{"compound": "Na3Co2SbO6", "space_group": "C2/m", "system": "121Sb Mössbauer spectrum", "method": "DFT-r2SCAN", "isomer shift against InSb (Sb) [mm/s]": 7.11, "quadrupole coupling (Sb) [mm/s]": -1.15, "field gradient Vzz (Sb) [×10²¹ V/m²]": 2.63, "field gradient's asymmetry (Sb)": 0.37}